DFT results

orthorhombic C2 Ge2 Pb3 Sn1 (Pmm2, orthorhombic), +1.6% biaxial strain in the (001) plane / r2SCAN+SOC / atomic volume 24.4 Å3/atom
trigonal C3 Si2 V1 (P3m1, trigonal) / HSE06 / atomic volume 10.7 Å3/atom
cubic Ga1 Sc3 (Pm$\bar{3}$m, cubic) / GGA-PBEsol / D(E) averaged from about 0.2 eV below to about 0.2 eV above E$_{F}$ 1.554 states/eV per atom / average v$_{F}$ 1.969 10⁵ m/s / polycrystalline shear modulus in the Voigt-Reuss-Hill approximation 40.82 GPa / polycrystalline Young's modulus (Hill) 102.2 GPa / elastic stiffness constant C$_{11}$ 111.5 GPa / elastic stiffness constant C$_{12}$ 47.17 GPa
chalcopyrite CuTlTe$_{2}$ / GGA-PBEsol (remark: without LO-TO splitting) / maximum zone-center phonon frequency (no LO-TO splitting) 183 1/cm
cubic K1 Rb1 Te1 (F$\bar{4}$3m, cubic) / r2SCAN+rVV10 / ΔE$_{f}$ -1.19 eV/atom
trigonal Ca1 O3 Sr2 (P$\bar{3}$m1, trigonal) / PBEsol+D3 / effective mass of electrons 0.53 mₑ
hexagonal F1 H1 La2 S2 (P$\bar{6}$m2, hexagonal) / GGA-PBEsol / ΔE$_{f}$ -2.40 eV/atom
tetragonal Cu1 Mg1 Na1 Se4 Sn1 (I$\bar{4}$, tetragonal) / HSE06 / theoretical E$_{g}$^dir 1.570 eV / harmonic average of the effective mass of holes over crystal directions 0.704 mₑ
hexagonal Fe3 Ga1 Zn2 (P6/mmm, hexagonal), on the lattice of Fe3GaSn2 / HSE12 / D(E) averaged from about 0.4 eV below to about 0.4 eV above E$_{F}$ 0.383 states/eV per atom / max. atomic spin moment m$_{s}$ 3.083 μ_B
monoclinic Ca2 Hf1 Sb4 V1 (P2/m, monoclinic) / HSE06 / D(E) averaged from about 0.2 eV below to about 0.2 eV above E$_{F}$ 0.228 states/eV per atom / spin polarisation in the vicinity of the Fermi level 15.60 % / max. atomic spin moment m$_{s}$ 2.190 μ_B
triclinic Al1 Cu2 Ga1 S3 Se1 (P1, triclinic) / GAM (remark: without LO-TO splitting) / maximum zone-center phonon frequency (no LO-TO splitting) 395 1/cm
orthorhombic Be1 Cd1 O2 (Pmn2$_{1}$, orthorhombic) / GGA-PBEsol / atomic volume 10.3 Å3/atom
trigonal Cd1 Hg1 Se4 Zn2 (P3m1, trigonal) / r²SCAN (remark: without LO-TO splitting) / maximum zone-center phonon frequency (no LO-TO splitting) 226 1/cm
ZrTe2 (R-3m), -0.5% biaxial strain in the (0001) plane / r2SCAN+D3(BJ) / atomic volume 31.7 Å3/atom
MgScGa2 (P4/mmm) / MS-B86bl / ΔE$_{f}$ -0.48 eV/atom
tetragonal Al2 In1 N5 Sc2 (I4mm, tetragonal) / MS1 / atomic volume 10.7 Å3/atom
monoclinic Pd1 Pt1 Se4 (C2/m, monoclinic), -1.5% biaxial strain in the (100) plane / rVV10 / D(E) averaged from about 0.2 eV below to about 0.2 eV above E$_{F}$ 0.372 states/eV per atom / E$_{strain}$ 4.424 meV/atom / mean in-plane normal stress in the tension-positive convention -2.204 GPa
tetragonal C4 Cr1 Ti4 (I4/m, tetragonal) / GGA-PBEsol / elastic stiffness constant C$_{13}$ 84.41 GPa / elastic stiffness constant C$_{33}$ 509.2 GPa / elastic stiffness constant C$_{44}$ 129.5 GPa / max. atomic spin moment m$_{s}$ 1.441 μ_B / Poisson's ratio from the Hill-averaged bulk and shear moduli 0.201 / v$_{L}$ (polycrystal) 9.085 km/s
rhombohedral Mg3 S1 Te3 Zn1 (R3m, rhombohedral) / PET-OMat-S (machine-learned potential) / ΔE$_{f}$ -0.86 eV/atom
BaSr2Mg (Fm-3m) / vdW-DF3-opt2 (remark: without LO-TO splitting) / maximum zone-center phonon frequency (no LO-TO splitting) 121 1/cm
monoclinic Hg2 Mg1 O6 Zn3 (Pm, monoclinic) / HSE06 / theoretical band gap 2.26 eV
CaLu2SnO6 (R3) / r2SCAN+D3(BJ) / static ε$_{r}$ 12.0
orthorhombic Cu2 Mg1 S2 Se2 Si1 (Fmm2, orthorhombic) / optB88-vdW / effective mass of electrons 0.18 mₑ
TaNbMoP3 (Cm) / MS-PBEl / D(E) averaged from about 0.2 eV below to about 0.2 eV above E$_{F}$ 0.373 states/eV per atom